Simulation summary

Q: What does DFT (r2SCAN) give for a (0001) slab of intermetallic HfNi3 (#194) (8.6 Å film) (remark: doubtful: it includes the strain energy of another functional's geometry)?
A: The surface energy per unit area is 2.30 J/m2.